hafnium zirconium carbide HfZr$_{5}$C$_{6}$ (No. 12), S$_\text{i}$ defect | r2SCAN | Δμ$_{tot}$ of the cell upon incorporation of a single S atom 0.00 Bohr magnetons
Nb$_{3}$SiC (No. 63), S$_\text{i}$ defect | r2SCAN | Δμ$_{tot}$ of the cell upon incorporation of a single S atom 0.00 Bohr magnetons
orthorhombic Ni$_{4}$B$_{3}$, S$_\text{i}$ defect | r2SCAN | Δμ$_{tot}$ of the cell upon incorporation of a single S atom 0.00 Bohr magnetons
zirconium titanium gallium carbide Zr$_{2}$Ti$_{2}$GaC$_{3}$ (No. 194), S$_\text{i}$ defect | r2SCAN | Δμ$_{tot}$ of the cell upon incorporation of a single S atom 0.00 Bohr magnetons
TaNb4C4 (I4/m), interstitial S | r2SCAN | Δμ$_{tot}$ of the cell upon incorporation of a single S atom 0.00 Bohr magnetons
Hf$_{2}$GeN (No. 194), S$_\text{i}$ defect | r2SCAN | Δμ$_{tot}$ of the cell upon incorporation of a single S atom 0.00 Bohr magnetons
scandium hafnium nitride ScHf$_{3}$N$_{4}$ (No. 221), S$_\text{i}$ defect | r2SCAN | Δμ$_{tot}$ of the cell upon incorporation of a single S atom 0.00 Bohr magnetons
Sc5TaN6 (C2/m), interstitial S | r2SCAN | Δμ$_{tot}$ of the cell upon incorporation of a single S atom 0.00 Bohr magnetons
yttrium tantalum nitride YTa$_{2}$N$_{4}$ (No. 63), S$_\text{i}$ defect | r2SCAN | Δμ$_{tot}$ of the cell upon incorporation of a single S atom 0.00 Bohr magnetons
intermetallic Sc$_{2}$CuGa$_{8}$ (No. 123), S$_\text{i}$ defect | r2SCAN | Δμ$_{tot}$ of the cell upon incorporation of a single S atom 0.00 Bohr magnetons
scandium zirconium nitride Sc$_{2}$Zr$_{3}$N$_{4}$ (No. 164), S$_\text{i}$ defect | r2SCAN | Δμ$_{tot}$ of the cell upon incorporation of a single S atom -3.7 Bohr magnetons
scandium zirconium nitride Sc$_{3}$Zr$_{5}$N$_{8}$ (No. 166), S$_\text{i}$ defect | r2SCAN | Δμ$_{tot}$ of the cell upon incorporation of a single S atom 0.00 Bohr magnetons
yttrium hafnium nitride Y$_{4}$HfN$_{5}$ (No. 87), S$_\text{i}$ defect | r2SCAN | Δμ$_{tot}$ of the cell upon incorporation of a single S atom 0.00 Bohr magnetons
intermetallic SrPr$_{4}$Sn$_{15}$ (No. 123), S$_\text{i}$ defect | r2SCAN (remark: 4f moments left out) | Δμ$_{tot}$ of the cell upon incorporation of a single S atom 0.00 Bohr magnetons